crystal & space group & method & result \\
\hline
Sc3Pd2Si3 & Cmcm & r²SCAN & imaginary part of the interband dielectric function at 0.5 eV 56; imaginary part of the interband dielectric function at 0.75 eV 37; imaginary part of the interband dielectric function at 1 eV 28; imaginary part of the interband dielectric function at 1.25 eV 21; imaginary part of the interband dielectric function at 1.5 eV 20; imaginary part of the interband dielectric function at 2 eV 17 \\
FeNi$_2$Zn & Pmmm & r²SCAN & imaginary part of the interband dielectric function at 3 eV 13; imaginary part of the interband dielectric function at 5 eV 6.5 \\
Ti$_3$NbPd & C2/m & r²SCAN & imaginary part of the interband dielectric function at 0.5 eV 101; imaginary part of the interband dielectric function at 0.75 eV 79; imaginary part of the interband dielectric function at 1 eV 56; imaginary part of the interband dielectric function at 1.25 eV 45; imaginary part of the interband dielectric function at 1.5 eV 29; imaginary part of the interband dielectric function at 2 eV 19 \\
HfTeSe & P3m1 & r2SCAN+rVV10 & imaginary part of the interband dielectric function at 3 eV 3.8; imaginary part of the interband dielectric function at 5 eV 8.7 \\
ScMg$_2$Rh$_4$In & P4/mmm & r²SCAN & imaginary part of the interband dielectric function at 3 eV 10; imaginary part of the interband dielectric function at 5 eV 9.8 \\
Zr$_2$InN & R$\bar{3}$m & r²SCAN & imaginary part of the interband dielectric function at 0.5 eV 26; imaginary part of the interband dielectric function at 0.75 eV 29; imaginary part of the interband dielectric function at 1 eV 32; imaginary part of the interband dielectric function at 1.25 eV 27; imaginary part of the interband dielectric function at 1.5 eV 28; imaginary part of the interband dielectric function at 2 eV 25 \\
CoCu & R$\bar{3}$m & r²SCAN & imaginary part of the interband dielectric function at 0.5 eV 75; imaginary part of the interband dielectric function at 0.75 eV 45; imaginary part of the interband dielectric function at 1 eV 36; imaginary part of the interband dielectric function at 1.25 eV 20; imaginary part of the interband dielectric function at 1.5 eV 18; imaginary part of the interband dielectric function at 2 eV 18 \\
Sr3Ag9Al2 & Immm & r²SCAN & imaginary part of the interband dielectric function at 3 eV 3.5; imaginary part of the interband dielectric function at 5 eV 4.4 \\
Ba$_2$ZnBi$_3$ & Pmm2 & r2SCAN+rVV10 & imaginary part of the interband dielectric function at 3 eV 12; imaginary part of the interband dielectric function at 5 eV 6.8 \\
YZr$_2$Cu & P4mm & r²SCAN & imaginary part of the interband dielectric function at 3 eV 11; imaginary part of the interband dielectric function at 5 eV 7.4 \\
K$_3$Ag$_2$CdCl$_9$ & P$\bar{3}$m1 & r2SCAN+rVV10 & imaginary part of the interband dielectric function at 3 eV 0.06; imaginary part of the interband dielectric function at 5 eV 0.98 \\
Fe2RhGe & F-43m & r²SCAN & imaginary part of the interband dielectric function at 0.5 eV 33; imaginary part of the interband dielectric function at 0.75 eV 15; imaginary part of the interband dielectric function at 1 eV 13; imaginary part of the interband dielectric function at 1.25 eV 19; imaginary part of the interband dielectric function at 1.5 eV 30; imaginary part of the interband dielectric function at 2 eV 22 \\